{"formula": "Ca3PBrCl2", "sg": "P4/mmm", "xc": "DFT-HSE06", "Hill shear modulus [GPa]": 27.53, "Hill Young's modulus E_H [GPa]": 67.45, "mixing enthalpy with respect to Pm-3m Ca3PBr3 and Pm-3m Ca3PCl3 [meV per atom]": 4.102, "ν_VRH": 0.225, "speed of sound (longitudinal, polycrystalline) [km s⁻¹]": 5.443, "transverse acoustic velocity v_T in polycrystalline form [km s⁻¹]": 3.243}